Within r2SCAN+rVV10, the reaction Ti-O + H2 → Ti-H + H-O of one molecule with one Ti-O bond in amorphous SrTiO3 (at one 1.79 Å bond picked for a low transition state, with the attacked Ti bonded to 5 O, and the leaving O to 1 Ti and 3 Sr at angles of 108°, 119° and 131° to the bond, before the molecule comes) (remark: a learned potential made the glass) is found to have a QTAIM charge of the attacked Ti center of 2.20 e and a net Bader charge on the departing O of -1.27 e.